Simulation summary

crystal & symmetry & theory & θ_D^el [K] \\
\hline
IrCo2Cu2Al5 & C2/m & GGA-PBEsol & 470.2 \\